Simulation summary

At the DD-PBE0 on HSE06 geometries level, a lithium–scandium defect pair (LiGa–ScGa) in gallium nitride (GaN) (charge 0, spin 1, about Cs symmetry, nucleus: Ga with 4 N at 1.93 to 1.94 Å, 1.94 Å from the atom with the most spin, mean of 2 alike) (remark: the isotropic part lacks core polarization) shows an isotropic hf interaction constant a of ⁶⁹Ga of -49.9 MHz and an axial hyperfine coupling constant b of ⁶⁹Ga (with A∥ = a + 2b) of 0.76 MHz.
At the DD-PBE0 on HSE06 geometries level, Li on Ga's site next to N on O's site in beta-Ga2O3 (C2/m) (charge +2, spin 1/2, on the Ga site with 4 O at a mean 1.84 Å and the O site with 3 Ga at a mean 1.87 Å, about C1 symmetry, nucleus: Ga with 6 O at 1.91 to 2.17 Å, 3.03 Å from the atom with the most spin) (remark: the isotropic part lacks core polarization) shows an isotropic hf interaction constant a of ⁶⁹Ga of 33.6 MHz and an axial hyperfine coupling constant b of ⁶⁹Ga (with A∥ = a + 2b) of 4.17 MHz.
According to r²SCAN on HSE06 geometries, Pt on Ga's site in zinc-blende GaAs (F-43m) (charge 0, spin 3/2, about Td symmetry, nucleus: Ga with 4 As at 2.45 Å, 6.94 Å from the atom with the most spin, mean of 12 alike) (remark: the ground state is unsure; the isotropic part lacks core polarization; in a test radical the isotropic part was over 25% off the all-electron value) has an isotropic hf interaction constant a of ⁶⁹Ga of -2.34 MHz and an axial hyperfine coupling constant b of ⁶⁹Ga (with A∥ = a + 2b) of 0.07 MHz.